DFT results

Formula; Symmetry; Case; observed; Method; Remark; Result
TiNb3Al4; Pm, monoclinic; -; -; DFT (r2SCAN); -; "Ti–neighbour distance averaged over the 12 closest atoms 2.871 angstrom; Nb–neighbour distance averaged over the 12 closest atoms 2.876 angstrom"
chalcopyrite CuGaSe2; I-42d, tetragonal; uniaxially strained by -0.8% along [100]; unstrained CuGaSe2 (chalcopyrite, I-42d): band gap = 1.68 eV (300 K); DFT-PBEsol; doubtful: the gap is so narrow that the bands may be crossed or inverted; calculated band gap 0.13 eV
Au2AlBSe4; I-4, tetragonal; -; -; r2SCAN+D4; doubtful; "average high-frequency dielectric constant 9.679; polarization-averaged long-wavelength refractive index 3.111"
LaRhGe3; Fmm2, orthorhombic; -; -; hybrid DFT (HSE06); -; average volume per atom 19.6 Å3/atom
InAl3Sb4; P3m1; +3% biaxial strain in the (11-20) plane, other dimensions held; -; DFT-PBEsol; -; "E_strain 19.60 meV atom⁻¹; average of the two in-plane principal stresses (tension taken as positive) 3.226 GPa"
MgSn3S2Se2; R3m, rhombohedral; -; -; DFT (r2SCAN); without LO-TO splitting; highest-frequency Γ mode without LO–TO splitting 260 cm^-1
BiInS3; P2_1/m, monoclinic; -; -; DFT-PBEsol; -; "lowest ω_opt(Γ) (< 0 if imaginary) 40.03 cm^-1; mean κ_lat (T = 300 K) 1.912 W m-1 K-1; directionally averaged lattice thermal conductivity at 300 K without isotope scattering 1.912 W m-1 K-1"
MgZnGa; P63/mmc; -; -; AM05; -; formation energy per atom -0.10 eV/atom